Calculated properties

Crystal, Symmetry, System, Functional, IP [eV]
Bi4Se5Te, C2/m, "sheet, 1 layer", HSE06@PBE, 6.2
tetragonal PbSnSe2(100) surface, P4/nmm, thickness t = 8.7 Å, PBE, 4.5
CdGeBr6, -, sheet, PBEsol, 6.9
3C-SiC(110) surface, F-43m, H-capped slab of thickness 7.8 Å, LDA, 5.3
monoclinic MgSiO3(100) surface, C2/m, thickness t = 5.2 Å, LDA, 6.6
monoclinic ZrSnS4, P2/m, "two-dimensional structure, layer count 2", optB86b-vdW, 6.7
sinoite (Si2N2O), -, "(010) surface, thickness t = 5.5 Å", HSE06, 7.3
alpha-NaVO3(001) surface, C2/c, thickness t = 11.1 Å, PBEsol, 6.9
GaAlBi2, P3m1, "(11-20) surface, 6.7 Å film", RPBE, 4.4
rhombohedral ordered Sn0.5Ge0.25Si0.25(11-20) surface, R3m, H-capped slab of thickness 6.4 Å, PBE+D3, 4.5
α-Al2O3(10-11) surface, -, thickness t = 7.9 Å, r²SCAN+D3(BJ), 7.6
ZnO, -, "film, in (10-10) orientation,, thickness ≈ 8 Å", PBEsol, 5.9